Task: estimate the PBE0-D3(BJ) on r2SCAN+rVV10 geometries result for the reaction Si-C + CH3OH → Si-OCH3 + H-C of one molecule with one Si-C bond in carbon-bridged OSG (SiCOH) with bridging CH2:O = 1:3 (model Si32C16O48H32) (attack at the Si of one SiO2C2 unit, 1.85 Å bond taken as typical, leaving C attached to 2 H and 2 Si at 109°, 109° and 110° to this bond) (remark: barely checked against measurements; the glass is a bond-switching model; probably about 0.2 eV too low, to judge by coupled cluster on molecules).
Answer: ΔE‡ (relative to the separated gas molecule and glass) 1.96 eV and E_act with respect to the molecule's most favorable state next to the bond 2.07 eV

Q: What does harmonic transition-state theory on RPBE//rev-vdW-DF2 give for the reaction Ni(acac)* + H* → Ni* + Hacac* on Al-terminated NiAl(100) (Hacac: acetylacetone (enol), acac: acetylacetonate) (remark: the saddle is only one stage's, and another may be higher; DFT didn't follow the whole path; an earlier saddle may be higher)?
A: The log10 of the forward rate constant in site⁻¹ s⁻¹ at 200 °C and unit coverages is -7.6, the log10 of the forward rate constant in site⁻¹ s⁻¹ at 300 °C and unit coverages is -4.1, the log10 of the forward rate constant in site⁻¹ s⁻¹ at 400 °C and unit coverages is -1.6 and the log10 of the reverse rate coefficient in s⁻¹ per surface site at 300 °C, for unit coverages of the reacting species is 0.2.

Q: What does r2SCAN+rVV10 give for the band of the N-C stretch of CH3 bonded to N (mixed with the N-C stretch of CH2 bonded to C and N; C-C stretch of CH3 bonded to C; the highest in wavenumber of 3 such; one mode per cell) at the reacting site after the step N-H* + Hf(NEtMe)4 → N-Hf(NEtMe)3* + HNEtMe on AlN(10-10) surface with each top-layer Al capped by one NH2 and each top-layer N by one H (A_cell = 0.9 nm²) (remark: not checked against measurements; noisy force constants; the product may have lower forms)?
A: The infrared intensity I⊥ (per cell, field perpendicular to the surface plane) is 0.9 km/mol.

Q: What does r2SCAN+rVV10 give for the reaction Pd(acac)2* → Pd vacancy + Pd(acac)2(g) at a top Pd atom (originally bonded to 4 Cl) on α-PdCl2(110) surface (A = 1.55 nm² per surface cell) (remark: not checked against measurements; a state may be metastable)?
A: The desorption energy of the volatile etch product is 2.59 eV.

Task: estimate the RPBE//r2SCAN+rVV10 result for the reaction Al(CH3)2* → AlCH3* + CH3(g) (desorption of a radical) at a surface P atom on otherwise clean InP(110) (1.47 nm² cell) (remark: not checked against measurements).
Answer: energy cost of desorption 2.25 eV

Q: What does HSE06 ΔSCF on r2SCAN+rVV10 geometries give for a Ga atom (in CH4GaO; bonded to O and C, and to 2 O of the surface) of the adsorbed product of the step O-GaMe2* + H2O → O-GaMe(OH)* + CH4 (earlier: GaMe3 binds at O-H and loses Me as CH4) on (111) facet of In2O3 in the bixbyite structure, hydroxylated to 3.4 bridging OH per nm² (adsorption density 0.56 nm⁻²) (remark: not checked against measurements; the product may have lower forms)?
A: The chemical shift of the Ga 2p3/2 binding energy referenced to Ga bonded to 3 C in trimethylgallium (TMG) vapor is -1.52 eV.

Task: estimate the r2SCAN ΔSCF on r2SCAN+rVV10 geometries result for a Cl atom (in Cl4Nb; bonded to Nb) of reacted NbCl5 (split into Cl4Nb (on Ir and O) and Cl (on Ir)) on Ir(111)-(2×2) with 0.25 ML of O in fcc sites (adsorption density 0.98 nm⁻²) (remark: not checked against measurements; other products may be lower).
Answer: ΔEB(Cl 2p3/2) + Φ(adsorbate-free surface), relative to the average over 5 Cl bonded to Nb in gaseous NbCl5 -2.60 eV, initial-state part of the Cl 2p3/2 shift (relative to Cl bonded to Nb in gaseous NbCl5, a mean over 5 such atoms, after adding the adsorbate-free surface's work function) -0.72 eV and final-state (screening) part of the Cl 2p3/2 shift (relative to Cl bonded to Nb in gaseous NbCl5, a mean over 5 such atoms, after adding the adsorbate-free surface's work function) -1.88 eV

Q: What does r2SCAN ΔSCF on r2SCAN+rVV10 geometries give for a surface Hf atom (bonded to 6 O, and to F of the adsorbate; 1.1 Å below the adsorbate-free surface's top heavy atom) beside intact adsorbed XeF2 on hydroxylated (001) surface of monoclinic HfO2 with 7.6 bridging OH groups per nm² (adsorption density 0.95 nm⁻²) (remark: its lab check passed, but had no case like this; its calibration, in a metal, may not carry over; at best metastable, as a reacted form is lower; less sure for a transition metal in a compound)?
A: The Hf 4f7/2 core ionization energy (relative to the vacuum level of the surface with no adsorbate, calibrated using one experimental peak) is 21.44 eV.